crystal; symmetry; theory; result
TbBiV2W2O12; Pc; r2SCAN+U; modulus of elasticity 218 GPa
BiScO3; R3c; HSE06 with spin-orbit coupling; "HSE06+SOC band gap 3.93 eV; VBM spin splitting (HSE06) 13 meV; CB-edge spin splitting Δc from HSE06 236 meV; linear-in-k spin-splitting parameter of the conduction band edge from HSE06 1.02 eV Å; Rashba character of the spin texture around the conduction band minimum in HSE06 71 %; fraction of the CBM spin texture along a single axis (HSE06) 92 %"
CdGa4ON4; Cmc21; r2SCAN meta-GGA; theoretical smallest direct gap 1.43 eV
Cu2FeAlO4; P-3m1; r2SCAN+U; volume per atom 11 A^3/atom